Computed values

1. Al4P3Sb (Amm2), -1.2% uniaxial strain along [100]: DFT (PBEsol) E(ε) − E(0) 1.143 meV/atom, σ (uniaxial, tension positive) -1.334 GPa
2. AlCdCuTe3 (#8): DFT (r2SCAN) (remark: without LO-TO splitting) maximum zone-center phonon frequency (no LO-TO splitting) 324 cm-1
3. GaCo2Y3 (#123), (001) biaxial strain, ε = -1.5%: SevenNet-l3i5 (machine-learned potential) (remark: without LO-TO splitting) maximum zone-center phonon frequency (no LO-TO splitting) 190 cm-1
4. NiPt7 (#225): DFT (r2SCAN) spin polarization near the Fermi level -32.78 %, maximum spin magnetic moment on a single atom 1.139 μB
5. SnMgBr6 (#148): DFT (PBEsol) (remark: without LO-TO splitting) maximum zone-center phonon frequency (no LO-TO splitting) 226 cm-1
6. ScGeSbSe4 (R3m): DFT-LDA heat of formation -0.75 eV atom⁻¹
7. anti-K2NiF4-type Bi2Ca4O: HSEsol calculated band-gap energy 1.46 eV
8. Zn3Cd2In2S8 (F222): hybrid DFT (HSE06) maximum first-shell Zn–neighbour separation r_max 2.446 Å
9. Ag5Hf (#123), (001) biaxial strain, ε = +1%: DFT (PBEsol) calculated band-gap energy 0.00 eV
10. GeVAsO6 (P312): DFT (r2SCAN) heat of formation -1.62 eV atom⁻¹
11. Sc2Sr3O5Te (#123): DFT (PBEsol) compression modulus 89 GPa
12. GaAlNP (#1): DFT (PBEsol) average volume per atom 15.2 Å^3/atom
13. ScV3Ru4 (P4/mmm): hybrid DFT (HSE06) (remark: doubtful: the cells may be in different spin or electronic states, so their differences needn't come from the stated change) heat of formation -0.47 eV atom⁻¹
14. Rb2H2SSe (#6): optB88-vdW conduction-band effective mass 0.34 m_0
15. Mo2Ti3Nb4 (#164): DFT (r2SCAN) 300 K lattice-scattering resistivity in the basal plane 56.84 μΩ·cm, phonon-limited electrical resistivity ρ_c at 300 K 63.00 μΩ·cm, electron-phonon coupling parameter 0.940, electron mean free path at 300 K 1.649 nm
16. MoWSi2 (#99): LAK average volume per atom 14.3 Å^3/atom
17. Ga2InAu (#123), lattice parameters set to AuInSn2 values: hybrid DFT (HSE06) (remark: without LO-TO splitting) maximum zone-center phonon frequency (no LO-TO splitting) 108 cm-1
18. Te (R-3), at 1 GPa: DFT (PBEsol) softest optical mode frequency at q = 0 (negative if unstable) 67.22 cm-1
19. GaIn5P4As2 (#1): DFT (r2SCAN) conduction-band effective mass 0.06 m_0
20. IrPd2Al4 (Cmmm): DFT (r2SCAN) density of states N(E) averaged over approximately E_F ± 0.2 eV 0.279 states/eV per atom
21. CoCa4 (#221): HISS average volume per atom 34.2 Å^3/atom
22. Zn3Ta (#187), lattice parameters set to TaAu3 values: DFT (PBEsol) electron-phonon resistivity at 300 K 37.7 μΩ·cm
23. Ti2InAl (P4/mmm): WC density of states N(E) averaged over approximately E_F ± 0.2 eV 0.848 states/eV per atom, avg. Fermi velocity v_F 3.068 10⁵ m/s
24. CaHg2 (Imma): DFT (PBEsol) heat of formation -0.55 eV atom⁻¹ [measured: CaHg2 (phase not stated): formation enthalpy -169 kJ/mol (298 K, Knudsen effusion mass spectrometry)]